Q: What does HISS give for Ir substituting for Ta (6-fold site) in Ta3B2 (space group P4/mbm) (substitution level 1/18)?
A: The near-Fermi-level density of states (DOS, window half-width ≈ 0.4 eV) is 0.192 states/eV per atom.

Task: estimate the evGW0@r²SCAN result for a sheet of Zr3TiS8 (space group R-3m) (1 layer).
Answer: theoretical VBM–CBM gap 2.52 eV